DFT results

PET-MAD-S 1.6 (machine-learned potential) gives InGa3Al2P6 (Cm) a Debye characteristic temperature from elastic data of 417.9 K.
Measurements on Ni3Fe (phase not stated) find a Debye temperature of 400 K (calorimetric, approximate value, specific heat). r2SCAN predicts that L12 Ni3Fe has a Debye characteristic temperature from elastic data of 523.3 K.
r2SCAN+D3(BJ)-ATM predicts that LiAuO (I4/mmm, no. 139) has a Debye characteristic temperature from elastic data of 240.0 K.
SevenNet-l3i5 (machine-learned potential) predicts that IrCu (R-3m, no. 166) has a Debye characteristic temperature from elastic data of 307.4 K.
As measured, Fe (Im-3m) has a Debye temperature of 453 K (calorimetric, fitted to heat capacity curve). rev-vdW-DF2 gives bcc Fe (Im-3m) a Debye characteristic temperature from elastic data of 501.1 K.
revPBE gives MgZn2S2Se (P3m1, no. 156) a Debye characteristic temperature from elastic data of 310.0 K.
In experiments on unstrained InSe (hexagonal), the Debye temperature is 190 K. PBE predicts that InSe (Pnnm, no. 58) (with the lattice vectors of InS) has a Debye characteristic temperature from elastic data of 192.8 K.
GFN1-xTB (tight binding) gives SiGe (Pmma, no. 51) a Debye characteristic temperature from elastic data of 382.5 K.
LDA gives Ga2CS (P3m1, no. 156) a Debye characteristic temperature from elastic data of 466.1 K.
PBEsol predicts that BaPbHf2O6 (Pmm2, no. 25) has a Debye characteristic temperature from elastic data of 413.4 K.
As measured, AlAs (cubic, F-43m) has a Debye temperature of 417 K (300 K). MACE-MPA-0 (machine-learned potential) predicts that rocksalt AlAs (Fm-3m, no. 225) has a Debye characteristic temperature from elastic data of 362.7 K.
r2SCAN+rVV10 gives MoSi2-type Zr2Pd a Debye characteristic temperature from elastic data of 315.2 K.
PBEsol predicts that Ga3AlN2P2 (Cmm2, no. 35) (remark: doubtful) has a Debye characteristic temperature from elastic data of 505.1 K.
PBE predicts that Hf2N2S (P6_3/mmc, no. 194) has a Debye characteristic temperature from elastic data of 383.7 K.
In the lab, MnTe (P63/mmc) shows a Debye temperature of 166 K (calorimetric, from heat capacity at 80 to 100 K). PBE gives MnTe (Fm-3m) a Debye characteristic temperature from elastic data of 241.9 K.
GFN1-xTB (tight binding) predicts that Ga2Al2SbAs3 (Cm) has a Debye characteristic temperature from elastic data of 263.2 K.